Formula, Symmetry, Case, Theory, Remark, Substitutional energy [eV]
PtSbTe, #198, "tin-on-platinum substitution, 1 in every 8 substituted", SevenNet-0 (machine-learned potential), -, 1.3
chalcopyrite cadmium germanium arsenide, -, "gold-on-germanium substitution, 1 in every 8 substituted", r2SCAN+D3(BJ), -, 1.8
Hf2FeIr, #225, "manganese-on-iron substitution, 1 in every 8 substituted", DFT (PBEsol), -, 0.1
TlSn2Br5, Fmmm, "In substituting for Sn, 1 in 8", hybrid DFT (HSE06), doubtful: it includes the strain energy of another functional's geometry, 0.5
bismuth tantalate, #2, "ruthenium-on-bismuth substitution (site 2 of 2), 1 in every 4 substituted", MACE-MPA-0 (machine-learned potential), -, 3.4
dimolybdenum carbide, #162, "nitrogen-on-carbon substitution (site 1 of 2), 1 in every 9 substituted", BEEF-vdW, doubtful: it includes the strain energy of another functional's geometry, -0.3
Ca2Ni4ZnP3, #21, "sulfur-on-phosphorus substitution (5-fold site), 1 in every 9 substituted", DFT (LDA), doubtful: it includes the strain energy of another functional's geometry, -0.1
WMo3S6Te2, P3m1, "Fe substituting for Mo (site 1 of 3), 1 in 9", DFT (r2SCAN), doubtful: it includes the strain energy of another functional's geometry, 3.4
Ru5PdGa6, C2/m, "Zn substituting for Ga (next to 6 Ga, 1 Pd and 7 Ru), 1 in 12", PET-OMat-S (machine-learned potential), -, 0.7
MgLaRu, #157, "nickel-on-ruthenium substitution (next to 3 La and 6 Mg), 1 in every 9 substituted", hybrid DFT (HSE06), -, -0.7
SrZnC2N4, #11, "silicon-on-carbon substitution (site 1 of 2), 1 in every 8 substituted", DFT (PBEsol), -, 1.7
CuZn2GaTe4, #121, "antimony-on-tellurium substitution, 1 in every 16 substituted", DFT (r2SCAN), -, 1.2
La2ZnTiO6, P21/c, "Hf substituting for La, 1 in 8", hybrid DFT (HSE06), doubtful: two programs disagree under PBEsol, 1.9
Ca2YCu2, #127, "cobalt-on-copper substitution, 1 in every 12 substituted", PET-OMat-S (machine-learned potential), -, 0.7
MoAl5, R-3c, "Li substituting for Mo, 1 in 8", DFT (LDA), doubtful: it includes the strain energy of another functional's geometry, 1.9
ilmenite CdSnO3, R-3, "As substituting for O, 1 in 24", DFT (r2SCAN), -, 6.2
hexagonal β-CuCNS, -, "boron-on-copper substitution, 1 in every 8 substituted", DFT (PBEsol), doubtful, 3.5
Hf2Al2Si2C5, R3m, "Pb substituting for Al (3-fold site), 1 in 8", r2SCAN+SOC, doubtful: it includes the strain energy of another functional's geometry, 5.7
L21 ScPd2Al, -, "gallium-on-aluminum substitution, 1 in every 8 substituted", DFT (PBEsol), -, 0.3
ScCd3InO6, #160, "zinc-on-indium substitution, 1 in every 4 substituted", DFT (PBEsol), -, 2.7
ordered In0.25Ga0.75Se0.875S0.125, #156, "arsenic-on-selenium substitution (site 3 of 7), 1 in every 21 substituted", rVV10, -, 1.3
Ba2Ag, #157, "zinc-on-silver substitution (site 1 of 2), 1 in every 9 substituted", DFT (r2SCAN), -, 0.1
V3RuNi3Si5, #160, "chromium-on-vanadium substitution (site 2 of 3), 1 in every 9 substituted", PET-OMat-S (machine-learned potential), -, 0.2
Ti3C2Si, #194, "zinc-on-titanium substitution (6-fold site), 1 in every 24 substituted", hybrid DFT (HSE06), -, 5.4